Computed values

According to r²SCAN+rVV10, a shorted capacitor of polar (Pca21) Hf0.5Zr0.5O2 (001) between Si-ended CoSi2(001) electrodes (8 cation planes thick, ordered alloy, fluorite-type CoSi2 strained to fit the film, abrupt single-domain model, polarization counted from cubic fluorite, with 1/2 O removed and 1/2 F added for each outermost cation at its top interface, polarized away from the top interface, at the interface that the polarization points away from) (remark: not checked against measurements; the electrode is strained by up to 5.1%) has a height of the first electrode layer above the film's outermost cations of 2.84 Å, a corrugation of the electrode plane nearest the film of 0.36 Å, an electrode Bader charge (half nearest the interface) of 2.39 e/nm², a mean F Bader charge (outermost F sites of the film) of -0.89 e, a mean O Bader charge (outermost O sites of the film) of -1.50 e and a height of the film's outermost F atom relative to its last cation plane of 1.19 Å.